{"compound": "AgCuP2O6", "space_group": "C2/c", "method": "r2SCAN shifted to the HSE06 gap", "long-wavelength refractive index": 1.73, "electronic contribution to the dielectric constant": 2.99, "refractive index n (λ = 589 nm)": 1.75, "birefringence in the long-wavelength limit": 0.021, "birefringence value (Δn) at λ = 589 nm": 0.025, "Abbe number": 39}
{"compound": "Ca3PbCl8", "space_group": "R-3m", "method": "r2SCAN shifted to the HSE06 gap with spin–orbit coupling", "long-wavelength refractive index": 1.79, "electronic contribution to the dielectric constant": 3.21, "refractive index n (λ = 589 nm)": 1.83, "birefringence in the long-wavelength limit": 0.073, "birefringence value (Δn) at λ = 589 nm": 0.080, "Abbe number": 28}
{"compound": "stannite-type Ag2FeSnS4", "method": "r2SCAN shifted to the HSE06 gap", "long-wavelength refractive index": 2.65, "electronic contribution to the dielectric constant": 7.01, "refractive index n (λ = 589 nm)": 3.11, "birefringence in the long-wavelength limit": 0.023, "birefringence value (Δn) at λ = 589 nm": 0.367, "threshold energy for direct absorption of 1 per micrometer [eV]": 1.71}
{"compound": "SeF4", "space_group": "P212121", "method": "r2SCAN+rVV10 shifted to the HSE06 gap", "long-wavelength refractive index": 1.58, "electronic contribution to the dielectric constant": 2.51, "refractive index n (λ = 589 nm)": 1.60, "birefringence in the long-wavelength limit": 0.090, "birefringence value (Δn) at λ = 589 nm": 0.098, "Abbe number": 44}
{"compound": "NaAgPb2Br6", "space_group": "R3", "method": "r2SCAN+rVV10 shifted to the HSE06 gap", "long-wavelength refractive index": 2.09, "electronic contribution to the dielectric constant": 4.36, "refractive index n (λ = 589 nm)": 2.18, "birefringence in the long-wavelength limit": 0.029, "birefringence value (Δn) at λ = 589 nm": 0.035, "Abbe number": 16}
{"compound": "RbTlMn2Br8", "space_group": "P-3", "method": "r2SCAN+U+rVV10 shifted to the HSE06 gap", "long-wavelength refractive index": 2.05, "electronic contribution to the dielectric constant": 4.21, "refractive index n (λ = 589 nm)": 2.39, "birefringence in the long-wavelength limit": 0.073, "birefringence value (Δn) at λ = 589 nm": 0.584, "threshold energy for direct absorption of 1 per micrometer [eV]": 1.85}
{"compound": "Rb3NaCr2Cl9", "space_group": "P-3m1", "method": "r2SCAN+U+rVV10 shifted to the HSE06 gap", "long-wavelength refractive index": 2.60, "electronic contribution to the dielectric constant": 6.74, "refractive index n (λ = 589 nm)": 1.50, "birefringence in the long-wavelength limit": 1.493, "birefringence value (Δn) at λ = 589 nm": 0.969, "threshold energy for direct absorption of 1 per micrometer [eV]": 0.52}
{"compound": "C10H10OS", "space_group": "P-1", "method": "r2SCAN+rVV10 shifted to the HSE06 gap", "long-wavelength refractive index": 1.79, "electronic contribution to the dielectric constant": 3.19, "refractive index n (λ = 589 nm)": 1.83, "birefringence in the long-wavelength limit": 0.278, "birefringence value (Δn) at λ = 589 nm": 0.311, "Abbe number": 25}
{"compound": "Na2MoO4", "space_group": "Fd-3m", "method": "r2SCAN shifted to the HSE06 gap", "long-wavelength refractive index": 1.85, "electronic contribution to the dielectric constant": 3.43, "refractive index n (λ = 589 nm)": 1.89, "Abbe number": 32, "threshold energy for direct absorption of 1 per micrometer [eV]": 6.00, "calculated absorption onset relative to the band gap [eV]": 0.02, "observed": "refractive index = 1.714"}
{"compound": "C11H13CrNO5S", "space_group": "P-1", "method": "r2SCAN+rVV10 shifted to the HSE06 gap", "long-wavelength refractive index": 1.91, "electronic contribution to the dielectric constant": 3.66, "refractive index n (λ = 589 nm)": 2.02, "birefringence in the long-wavelength limit": 0.191, "birefringence value (Δn) at λ = 589 nm": 0.298, "Abbe number": 9.7}
{"compound": "Ag3CuSe2", "space_group": "Ibam", "method": "r2SCAN shifted to the HSE06 gap", "long-wavelength refractive index": 3.20, "electronic contribution to the dielectric constant": 10.2, "refractive index n (λ = 589 nm)": 3.97, "birefringence in the long-wavelength limit": 0.421, "birefringence value (Δn) at λ = 589 nm": 0.813, "threshold energy for direct absorption of 1 per micrometer [eV]": 1.66}
{"compound": "Cs3As2Cl9", "space_group": "P-3m1", "method": "r2SCAN+rVV10 shifted to the HSE06 gap", "long-wavelength refractive index": 2.03, "electronic contribution to the dielectric constant": 4.11, "refractive index n (λ = 589 nm)": 2.14, "birefringence in the long-wavelength limit": 0.000, "birefringence value (Δn) at λ = 589 nm": 0.002, "Abbe number": 11}
{"compound": "(C12H10O4N2)Cl2", "space_group": "C2", "method": "r2SCAN+rVV10 shifted to the HSE06 gap", "long-wavelength refractive index": 1.78, "electronic contribution to the dielectric constant": 3.16, "refractive index n (λ = 589 nm)": 1.83, "birefringence in the long-wavelength limit": 0.286, "birefringence value (Δn) at λ = 589 nm": 0.314, "Abbe number": 21}
{"compound": "NaCm(SO4)2", "space_group": "P-1", "method": "r2SCAN shifted to the HSE06 gap", "long-wavelength refractive index": 1.64, "electronic contribution to the dielectric constant": 2.70, "refractive index n (λ = 589 nm)": 1.66, "birefringence in the long-wavelength limit": 0.035, "birefringence value (Δn) at λ = 589 nm": 0.036, "Abbe number": 85}
{"compound": "Cs4Zr6BBr17", "space_group": "P-421m", "method": "r2SCAN+rVV10 shifted to the HSE06 gap", "long-wavelength refractive index": 2.23, "electronic contribution to the dielectric constant": 4.97, "refractive index n (λ = 589 nm)": 2.39, "birefringence in the long-wavelength limit": 0.000, "birefringence value (Δn) at λ = 589 nm": 0.011, "threshold energy for direct absorption of 1 per micrometer [eV]": 1.69}
{"compound": "NiSbBO5", "space_group": "C2/c", "method": "r2SCAN+U shifted to the HSE06 gap", "long-wavelength refractive index": 1.90, "electronic contribution to the dielectric constant": 3.61, "refractive index n (λ = 589 nm)": 1.93, "birefringence in the long-wavelength limit": 0.080, "birefringence value (Δn) at λ = 589 nm": 0.089, "Abbe number": 40}